Calculated properties

formula, case, functional, remark, result
thermal ALD of Rh on the Rh(111) surface from alternating pulses of [RhCl(CO)₂]2 and CH₃OH, "doses: 10 Pa for 2 s then 100 Pa for 10 s, with 5 s purges", a mean-field microkinetic model on RPBE//rev-vdW-DF2 (worse than guessing on published processes), "this model missed its lab check; the model has no sink for the precursor's carbon, so any that stays limits growth; unlimited, CVD-like growth from an endless supply of gas", net Rh growth per cycle at 200 °C 6.5 atoms/nm²; net Rh growth per cycle at 300 °C 540 atoms/nm²
dissociation of adsorbed CCCH₂CH₂CHO into adsorbed CCCH₂CH₂CO and H on Ir(100), -, optB88-vdW//rev-vdW-DF2, not checked against measurements, ΔE_rxn (species adsorbed separately) -0.73 eV